First-principles data

We ran rVV10 on SnPbGe$_2$Te$_6$ (P312) (remark: doubtful: the cell and its end members may not have kept one structure) and found that its SnGeTe$_3$–PbGeTe$_3$ mixing energy (P$\bar{3}$1m endmembers as reference) is -2.810 meV/atom.